Simulation summary

Formula & Case & Method & Remark & Energy with respect to 0.5 SrTiO3 + 0.5 LaScO3 in their perovskite phases [meV per formula unit] \\
\hline
perovskite superlattice with SrTiO3 and LaScO3 layered parallel to the (110) plane & alternating 1 and 1 cation planes, zero stress & PBEsol & not checked against measurements & 33.3 \\